## BaCaNH (P63mc), -1.2% uniaxial strain along [0001]
HSE06 results
theoretical smallest direct gap: 2.833 eV
harmonic mean of the directional hole effective masses: 1.781 m_e
E_strain: 0.713 meV/atom
σ_uniaxial (tensile > 0): -0.861 GPa